* clean Mo(110), surface Mo atom (bonded to 2 H and 10 Mo; 0.1 Å above the adsorbate-free surface's top heavy atom) beside intact adsorbed H2, coverage 0.89 per nm²: r2SCAN ΔSCF on r2SCAN+rVV10 geometries (remark: at best metastable, as a reacted form is lower) core-level Mo 3d5/2 binding energy (from the Fermi level, calibrated to one measured line) 227.55 eV, core-level Mo 3d5/2 binding-energy shift (relative to the substrate's own line) -0.34 eV, initial-state part of the Mo 3d5/2 shift (relative to the substrate's own line) -0.27 eV, final-state (screening) part of the Mo 3d5/2 shift (relative to the substrate's own line) -0.07 eV